Calculated properties

* cubic copper (Fm-3m), [010] step on the (100) surface, unreconstructed, monatomic height: LDA on rescaled PBEsol geometries (remark: not checked against measurements; not resolved from the numerical error) step-step repulsion coefficient A (in an energy per length of A/w² for terraces of width w) 121 meV Å